Computed values

1. Ge3SeTe2 (P3m1): BLYP (remark: doubtful: it relaxed to a cell whose proportions differ from the given one's by over 8%) electron effective mass 0.27 mₑ
2. LaCoSi (P4/nmm): PBEsol+DMFT long-time d-shell moment in the paramagnet (maximum over sites) 0.296 μ_B, instantaneous d-shell moment (maximum over sites) 1.408 μ_B, quasiparticle mass enhancement 1.513